the reaction MoI* + H* → Mo* + HI* on Si-terminated tetragonal MoSi2(112) by harmonic transition-state theory on RPBE//rev-vdW-DF2 => lg(kf/s⁻¹) at 200 °C, site-normalised, unit coverages -14.1, lg(kf/s⁻¹) at 300 °C, site-normalised, unit coverages -9.4, lg(kf/s⁻¹) at 400 °C, site-normalised, unit coverages -6.1, log10 of the reverse rate constant in s⁻¹ at 300 °C, per site at unit coverages 11.7
borophosphosilicate glass with three B and two P to 14 Si (modelled as Si28B6P4O75), reaction P-O + H2 → P-H + H-O of one molecule with one P-O bond, lowest found in a search over such bonds by r2SCAN+rVV10 (remark: this method missed its lab check on reaction energies; the glass is a bond-switching model) => ΔE_rxn (vs. free molecule + empty glass, negative = favourable) -0.23 eV